Computed values

ZrCp(NMe2)3 adsorbed on bare Ru(0001), coverage 0.99 per nm², intact
functional: rev-vdW-DF2
remark: partly dissociated, with a bond stretched by over 18%
length of the shortest adsorbate-to-surface Zr-Ru bond: 2.74 Å